Relaxed structures from a DFT study of Mg on Si's site at the 90° Shockley partial in Si (Fd-3m)

They can include metastable forms and reference structures, such as a clean host or a free molecule. Learned potentials proposed many of the starting structures, and made any amorphous part.

The defect in the dipole's cell (MgSi575, charge -2), relaxed in r2SCAN:
576
Lattice="18.8433 -18.9121 -0.0004 21.0148 18.9121 -0.0003 0 0 15.3992" pbc="T T T"
Si 16.467 -12.982 0.036
Si 23.087 -12.992 0.047
Si 18.68 -12.197 0.035
Si 25.259 -12.157 0.042
Si 11.933 -9.845 0.027
Si 18.645 -9.838 0
Si 7.475 -6.65 0.047
Si 9.705 -5.781 0.045
Si 30.746 3.38 0.039
Si 30.727 5.798 0.032
Si 32.955 6.669 0.037
Si 21.787 9.852 0.002
Si 28.497 9.866 0.027
Si 15.17 12.163 0.01
Si 21.751 12.213 0.031
Si 17.344 12.998 0.021
Si 23.966 13.004 0.042
Si 21.009 -16.15 0.092
Si 16.567 -15.342 0.068
Si 9.695 -3.367 0.069
Si 31.829 -2.939 0.053
Si 5.066 -2.746 0.102
Si 38.009 -0.386 0.119
Si 35.784 0.42 0.135
Si 35.376 2.768 0.071
Si 8.651 2.899 0.133
Si 4.343 3.568 0.1
Si 17.25 15.349 0.062
Si 23.868 15.363 0.08
Si 19.426 16.161 0.07
Si 2.482 0.404 0.175
Si 31.461 -0.651 0.349
Si 4.738 -0.39 0.253
Si 9.092 0.622 0.537
Si 29.266 -0.599 1.21
Si 11.358 0.632 1.434
Si 15.748 -0.391 1.704
Si 13.15 -3.468 1.83
Si 26.454 -3.549 1.844
Si 28.671 -2.819 1.751
Si 15.45 -2.736 1.831
Si 18.012 0.395 1.778
Si 18.297 2.744 1.832
Si 11.779 2.913 1.792
Si 13.993 3.602 1.813
Si 14.054 5.942 1.848
Si 15.3 -9.83 1.926
Si 21.951 -9.843 1.925
Si 28.522 -9.794 1.871
Si 17.529 -9.051 1.919
Si 24.147 -9.031 1.916
Si 30.722 -6.754 1.862
Si 17.563 -6.687 1.883
Si 24.173 -6.685 1.884
Si 32.921 -5.991 1.941
Si 19.795 -5.899 1.881
Si 26.379 -5.895 1.861
Si 13.087 -5.847 1.881
Si 19.911 -3.537 1.85
Si 22.153 -2.738 1.856
Si 22.58 -0.401 1.874
Si 24.947 0.339 1.948
Si 25.061 2.715 1.899
Si 20.537 3.545 1.853
Si 27.335 3.51 1.854
Si 20.639 5.906 1.88
Si 27.349 5.877 1.869
Si 29.612 6.642 1.949
Si 16.262 6.706 1.873
Si 22.874 6.695 1.894
Si 9.689 6.802 1.866
Si 16.281 9.05 1.903
Si 29.617 9.041 1.949
Si 22.902 9.06 1.921
Si 11.898 9.837 1.869
Si 18.478 9.856 1.916
Si 25.132 9.853 1.929
Si 18.438 12.21 1.948
Si 17.696 -16.141 2.006
Si 19.894 -15.35 2.01
Si 13.107 -13.002 1.966
Si 19.789 -12.993 1.968
Si 15.328 -12.202 1.955
Si 21.987 -12.198 1.966
Si 10.82 -9.013 1.952
Si 10.829 -6.612 1.957
Si 6.318 -5.883 1.978
Si 32.871 -3.67 1.994
Si 6.244 -3.512 2.015
Si 34.998 -2.757 1.988
Si 8.466 -2.646 2.03
Si 31.98 2.665 1.988
Si 5.441 2.769 2.036
Si 34.191 3.535 1.987
Si 7.57 3.662 2.045
Si 7.511 5.993 1.974
Si 25.104 12.223 1.962
Si 20.637 13.006 1.96
Si 20.532 15.363 1.998
Si 22.73 16.156 2.012
Si 1.412 -0.396 2.095
Si 34.758 -0.39 2.061
Si 39.019 0.41 2.078
Si 32.538 0.33 2.163
Si 5.807 0.422 2.204
Si 8.087 -0.309 2.393
Si 12.378 -0.301 3.427
Mg 29.28 0.578 3.425
Si 14.673 0.409 3.604
Si 29.612 -3.647 3.737
Si 12.026 -2.642 3.746
Si 19.093 -0.399 3.701
Si 21.35 0.403 3.718
Si 15.004 2.753 3.728
Si 10.777 3.762 3.742
Si 18.628 -9.855 3.85
Si 25.227 -9.823 3.846
Si 20.839 -9.071 3.846
Si 14.188 -9.019 3.847
Si 27.424 -9.04 3.796
Si 20.86 -6.72 3.812
Si 27.421 -6.72 3.788
Si 14.21 -6.647 3.811
Si 29.623 -5.972 3.77
Si 16.46 -5.89 3.802
Si 23.066 -5.936 3.81
Si 23.146 -3.597 3.786
Si 16.557 -3.53 3.762
Si 25.352 -2.862 3.799
Si 18.816 -2.748 3.767
Si 21.628 2.755 3.773
Si 28.477 2.925 3.813
Si 17.228 3.539 3.758
Si 23.893 3.537 3.783
Si 17.33 5.896 3.792
Si 23.984 5.904 3.813
Si 10.782 6.066 3.779
Si 19.546 6.698 3.807
Si 26.236 6.679 3.809
Si 12.999 6.75 3.776
Si 12.998 9.072 3.79
Si 19.574 9.057 3.836
Si 26.259 9.06 3.847
Si 15.199 9.838 3.833
Si 21.789 9.85 3.848
Si 21.009 -16.151 3.944
Si 16.549 -15.354 3.923
Si 16.452 -12.994 3.889
Si 23.086 -12.993 3.897
Si 18.665 -12.212 3.887
Si 25.258 -12.157 3.892
Si 11.958 -9.805 3.876
Si 7.477 -6.653 3.897
Si 9.706 -5.783 3.895
Si 9.697 -3.368 3.918
Si 31.777 -2.856 3.896
Si 35.353 2.758 3.928
Si 30.779 3.501 3.888
Si 30.786 5.872 3.879
Si 32.993 6.729 3.886
Si 28.499 9.86 3.876
Si 15.163 12.17 3.869
Si 21.753 12.212 3.88
Si 17.336 13.008 3.876
Si 23.967 13.003 3.891
Si 17.237 15.362 3.916
Si 23.869 15.362 3.931
Si 19.415 16.166 3.929
Si 5.067 -2.746 3.953
Si 25.816 -0.591 4.031
Si 31.505 -0.555 4.046
Si 37.942 -0.387 4.013
Si 2.486 0.404 4.028
Si 35.683 0.4 4.049
Si 8.651 2.899 3.982
Si 4.343 3.567 3.95
Si 4.742 -0.391 4.104
Si 9.095 0.621 4.385
Si 27.966 -0.608 5.209
Si 11.364 0.631 5.281
Si 28.49 -2.856 5.617
Si 15.749 -0.394 5.553
Si 18.012 0.392 5.624
Si 11.781 2.913 5.64
Si 28.519 -9.793 5.72
Si 30.718 -6.761 5.687
Si 17.551 -6.696 5.735
Si 24.118 -6.747 5.741
Si 26.321 -6.02 5.73
Si 19.779 -5.91 5.733
Si 13.085 -5.85 5.732
Si 26.358 -3.715 5.713
Si 19.88 -3.551 5.704
Si 13.149 -3.47 5.68
Si 15.449 -2.739 5.68
Si 22.106 -2.749 5.705
Si 22.317 -0.388 5.682
Si 24.528 0.397 5.707
Si 18.294 2.741 5.68
Si 24.966 2.734 5.712
Si 20.532 3.544 5.697
Si 27.261 3.542 5.706
Si 13.996 3.601 5.66
Si 14.056 5.94 5.696
Si 20.639 5.905 5.728
Si 16.264 6.703 5.72
Si 22.873 6.696 5.74
Si 9.689 6.803 5.716
Si 11.897 9.83 5.708
Si 13.094 -13.009 5.816
Si 19.779 -13.006 5.819
Si 15.319 -12.209 5.811
Si 21.975 -12.218 5.817
Si 21.928 -9.871 5.777
Si 15.293 -9.838 5.778
Si 17.522 -9.059 5.772
Si 24.12 -9.076 5.771
Si 10.816 -9.018 5.803
Si 10.827 -6.616 5.81
Si 32.9 -5.962 5.787
Si 6.319 -5.884 5.827
Si 32.83 -3.629 5.824
Si 34.965 -2.749 5.842
Si 31.953 2.678 5.829
Si 34.174 3.528 5.843
Si 27.32 5.898 5.756
Si 7.511 5.993 5.823
Si 29.598 6.633 5.793
Si 16.282 9.047 5.751
Si 29.611 9.035 5.804
Si 22.902 9.061 5.769
Si 18.479 9.855 5.763
Si 25.132 9.853 5.777
Si 18.437 12.211 5.794
Si 25.106 12.223 5.81
Si 20.637 13.005 5.809
Si 20.532 15.361 5.847
Si 17.691 -16.147 5.856
Si 19.887 -15.358 5.861
Si 6.247 -3.512 5.865
Si 8.468 -2.646 5.879
Si 1.413 -0.398 5.944
Si 39.02 0.407 5.928
Si 5.443 2.769 5.886
Si 7.572 3.662 5.894
Si 22.73 16.154 5.862
Si 34.558 -0.405 5.979
Si 32.258 0.316 6.057
Si 5.812 0.422 6.054
Si 8.092 -0.309 6.243
Si 12.381 -0.301 7.277
Si 27.719 0.332 7.329
Si 29.586 -3.697 7.537
Si 14.673 0.408 7.454
Si 27.417 -6.754 7.648
Si 29.618 -6.013 7.593
Si 23.163 -3.553 7.636
Si 16.54 -3.543 7.617
Si 18.796 -2.758 7.626
Si 25.37 -2.763 7.609
Si 12.027 -2.642 7.597
Si 19.042 -0.404 7.581
Si 25.526 -0.397 7.638
Si 21.276 0.408 7.612
Si 28.336 2.645 7.603
Si 15.004 2.751 7.578
Si 21.604 2.757 7.629
Si 17.228 3.536 7.607
Si 23.867 3.546 7.635
Si 10.781 3.761 7.591
Si 17.33 5.892 7.64
Si 10.785 6.066 7.628
Si 13.002 6.75 7.624
Si 12.998 9.073 7.633
Si 16.455 -12.994 7.74
Si 23.084 -12.998 7.748
Si 18.668 -12.209 7.739
Si 25.257 -12.165 7.745
Si 11.924 -9.854 7.726
Si 18.631 -9.85 7.702
Si 25.223 -9.834 7.699
Si 14.163 -9.052 7.698
Si 20.843 -9.061 7.697
Si 27.424 -9.067 7.659
Si 7.477 -6.65 7.748
Si 14.191 -6.671 7.662
Si 20.865 -6.705 7.665
Si 16.443 -5.906 7.656
Si 23.073 -5.906 7.659
Si 9.707 -5.782 7.746
Si 30.7 3.358 7.729
Si 30.704 5.783 7.728
Si 23.973 5.913 7.668
Si 19.545 6.696 7.655
Si 26.217 6.715 7.676
Si 32.938 6.657 7.736
Si 19.574 9.056 7.683
Si 26.25 9.084 7.71
Si 15.197 9.842 7.675
Si 21.789 9.85 7.697
Si 28.496 9.865 7.728
Si 15.158 12.178 7.704
Si 21.754 12.211 7.728
Si 17.334 13.007 7.72
Si 23.969 13.002 7.739
Si 21.009 -16.154 7.793
Si 16.55 -15.354 7.774
Si 9.698 -3.367 7.769
Si 31.734 -2.868 7.756
Si 5.069 -2.747 7.801
Si 37.934 -0.391 7.848
Si 35.352 2.758 7.774
Si 8.655 2.899 7.832
Si 4.342 3.564 7.801
Si 17.23 15.362 7.757
Si 23.872 15.361 7.778
Si 19.411 16.163 7.774
Si 2.488 0.402 7.875
Si 35.665 0.396 7.874
Si 4.745 -0.391 7.952
Si 31.253 -0.583 8.073
Si 9.101 0.621 8.235
Si 28.983 -0.606 9.017
Si 11.369 0.631 9.133
Si 15.731 -0.393 9.417
Si 30.719 -6.764 9.529
Si 26.41 -3.588 9.528
Si 13.145 -3.473 9.533
Si 28.619 -2.884 9.47
Si 15.442 -2.74 9.536
Si 22.317 -0.393 9.548
Si 17.984 0.396 9.499
Si 18.285 2.743 9.537
Si 11.783 2.913 9.491
Si 27.252 3.497 9.538
Si 13.999 3.598 9.512
Si 14.058 5.937 9.544
Si 15.288 -9.844 9.627
Si 21.945 -9.849 9.626
Si 28.524 -9.807 9.577
Si 17.518 -9.061 9.622
Si 24.14 -9.042 9.619
Si 17.548 -6.698 9.587
Si 24.156 -6.7 9.584
Si 32.905 -5.971 9.631
Si 13.081 -5.854 9.583
Si 19.777 -5.91 9.586
Si 26.36 -5.927 9.561
Si 19.878 -3.552 9.558
Si 22.106 -2.748 9.56
Si 24.538 0.414 9.563
Si 24.949 2.753 9.566
Si 20.521 3.549 9.557
Si 20.632 5.909 9.582
Si 27.324 5.877 9.586
Si 29.591 6.625 9.647
Si 16.266 6.699 9.568
Si 22.865 6.7 9.595
Si 9.693 6.793 9.569
Si 16.284 9.043 9.593
Si 22.898 9.064 9.622
Si 11.899 9.827 9.554
Si 18.48 9.852 9.611
Si 25.125 9.865 9.635
Si 18.439 12.208 9.639
Si 17.697 -16.143 9.703
Si 19.894 -15.352 9.709
Si 13.085 -13.021 9.665
Si 19.788 -12.996 9.668
Si 15.312 -12.214 9.657
Si 21.985 -12.202 9.667
Si 10.811 -9.026 9.653
Si 10.824 -6.62 9.659
Si 6.319 -5.882 9.678
Si 32.831 -3.638 9.669
Si 6.248 -3.511 9.714
Si 34.969 -2.758 9.687
Si 8.469 -2.646 9.729
Si 31.943 2.656 9.681
Si 5.445 2.768 9.735
Si 34.17 3.518 9.687
Si 7.573 3.66 9.744
Si 7.513 5.99 9.674
Si 29.607 9.032 9.652
Si 25.103 12.231 9.664
Si 20.639 13.001 9.657
Si 20.534 15.358 9.69
Si 22.73 16.154 9.707
Si 1.414 -0.398 9.787
Si 34.595 -0.409 9.819
Si 39.021 0.409 9.763
Si 32.297 0.305 9.948
Si 5.818 0.422 9.9
Si 8.095 -0.309 10.091
Si 28.022 0.324 11.039
Si 12.378 -0.302 11.136
Si 14.672 0.409 11.322
Si 29.639 -3.734 11.415
Si 12.024 -2.644 11.449
Si 19.054 -0.399 11.44
Si 25.736 -0.392 11.377
Si 28.388 2.659 11.436
Si 15.003 2.754 11.435
Si 10.779 3.757 11.443
Si 25.228 -9.825 11.546
Si 20.852 -9.051 11.546
Si 14.165 -9.049 11.548
Si 27.424 -9.048 11.5
Si 14.193 -6.668 11.513
Si 20.881 -6.693 11.512
Si 27.423 -6.727 11.485
Si 29.639 -6.04 11.456
Si 16.446 -5.903 11.507
Si 23.095 -5.889 11.506
Si 16.544 -3.54 11.47
Si 23.196 -3.533 11.478
Si 18.802 -2.753 11.48
Si 25.418 -2.74 11.455
Si 21.294 0.41 11.477
Si 21.604 2.759 11.485
Si 17.228 3.536 11.468
Si 23.867 3.552 11.498
Si 17.329 5.894 11.495
Si 23.97 5.914 11.521
Si 10.785 6.061 11.482
Si 13.001 6.747 11.471
Si 19.545 6.694 11.513
Si 26.223 6.689 11.517
Si 13 9.068 11.479
Si 19.573 9.054 11.536
Si 15.202 9.83 11.518
Si 15.169 12.161 11.544
Si 21.015 -16.151 11.64
Si 16.555 -15.35 11.619
Si 16.456 -12.99 11.587
Si 23.089 -12.992 11.596
Si 18.671 -12.203 11.586
Si 25.26 -12.158 11.592
Si 11.927 -9.85 11.577
Si 18.637 -9.844 11.55
Si 7.474 -6.653 11.598
Si 9.704 -5.785 11.596
Si 9.695 -3.369 11.62
Si 31.778 -2.892 11.624
Si 5.069 -2.746 11.65
Si 35.358 2.757 11.62
Si 30.727 3.374 11.586
Si 4.347 3.568 11.649
Si 30.715 5.792 11.581
Si 32.946 6.662 11.587
Si 26.251 9.068 11.552
Si 21.789 9.845 11.553
Si 28.494 9.86 11.578
Si 21.754 12.208 11.58
Si 17.34 13.001 11.566
Si 23.965 13.008 11.591
Si 17.241 15.354 11.601
Si 23.87 15.364 11.627
Si 19.419 16.16 11.618
Si 37.953 -0.392 11.687
Si 2.501 0.406 11.713
Si 35.693 0.398 11.716
Si 8.652 2.898 11.682
Si 4.751 -0.39 11.796
Si 31.333 -0.606 11.963
Si 9.092 0.621 12.086
Si 29.061 -0.596 12.874
Si 11.357 0.631 12.985
Si 28.663 -2.874 13.325
Si 15.753 -0.393 13.278
Si 11.78 2.911 13.343
Si 28.522 -9.794 13.422
Si 30.737 -6.786 13.389
Si 17.56 -6.69 13.435
Si 24.17 -6.688 13.433
Si 13.082 -5.851 13.433
Si 19.793 -5.899 13.433
Si 26.376 -5.915 13.409
Si 26.448 -3.575 13.378
Si 13.147 -3.471 13.383
Si 19.904 -3.539 13.404
Si 15.447 -2.738 13.388
Si 22.141 -2.734 13.404
Si 22.437 -0.385 13.368
Si 18.021 0.392 13.37
Si 24.707 0.402 13.357
Si 18.298 2.743 13.395
Si 24.99 2.751 13.409
Si 20.539 3.54 13.423
Si 27.287 3.494 13.386
Si 13.992 3.605 13.364
Si 14.053 5.946 13.398
Si 20.639 5.903 13.439
Si 27.339 5.874 13.43
Si 16.262 6.705 13.42
Si 9.689 6.802 13.416
Si 16.281 9.048 13.447
Si 11.906 9.813 13.406
Si 17.704 -16.138 13.549
Si 13.095 -13.015 13.515
Si 19.793 -12.991 13.516
Si 15.322 -12.208 13.507
Si 21.99 -12.196 13.514
Si 15.296 -9.837 13.477
Si 21.952 -9.842 13.474
Si 17.527 -9.053 13.47
Si 10.814 -9.022 13.504
Si 24.147 -9.033 13.467
Si 10.826 -6.618 13.509
Si 32.927 -6.004 13.474
Si 6.317 -5.882 13.527
Si 32.88 -3.682 13.518
Si 35 -2.766 13.538
Si 31.969 2.655 13.539
Si 34.187 3.525 13.537
Si 7.512 5.993 13.524
Si 29.6 6.631 13.499
Si 22.874 6.688 13.46
Si 29.61 9.036 13.502
Si 22.902 9.057 13.479
Si 18.479 9.853 13.462
Si 25.127 9.861 13.479
Si 18.44 12.207 13.49
Si 25.102 12.229 13.51
Si 20.639 13.002 13.506
Si 20.536 15.357 13.539
Si 19.899 -15.347 13.555
Si 6.244 -3.511 13.564
Si 8.465 -2.646 13.579
Si 1.434 -0.395 13.625
Si 39.054 0.416 13.594
Si 5.442 2.769 13.586
Si 7.571 3.662 13.594
Si 22.732 16.155 13.556
Si 34.664 -0.411 13.665
Si 32.394 0.309 13.796
Si 5.808 0.422 13.753
Si 8.087 -0.309 13.944
Si 28.108 0.324 14.882
Si 12.371 -0.301 14.98
Si 25.834 -0.394 15.249
Si 14.662 0.412 15.16
Si 27.43 -6.72 15.338
Si 29.65 -6.042 15.303
Si 29.666 -3.737 15.276
Si 16.556 -3.534 15.316
Si 23.218 -3.524 15.327
Si 18.82 -2.749 15.326
Si 25.444 -2.733 15.304
Si 12.023 -2.642 15.298
Si 19.143 -0.402 15.295
Si 21.436 0.388 15.343
Si 21.649 2.747 15.342
Si 28.418 2.658 15.291
Si 15 2.755 15.281
Si 17.224 3.542 15.313
Si 10.777 3.761 15.292
Si 17.327 5.899 15.344
Si 10.783 6.066 15.329
Si 12.998 6.754 15.328
Si 12.997 9.077 15.344
Si 25.229 -9.823 15.396
Si 14.171 -9.043 15.397
Si 20.858 -9.045 15.394
Si 27.424 -9.041 15.35
Si 14.2 -6.663 15.361
Si 20.891 -6.687 15.36
Si 16.453 -5.898 15.354
Si 23.105 -5.881 15.355
Si 23.921 3.51 15.372
Si 23.993 5.887 15.379
Si 19.543 6.7 15.36
Si 26.234 6.697 15.361
Si 19.572 9.059 15.387
Si 26.255 9.073 15.394
Si 15.201 9.833 15.377
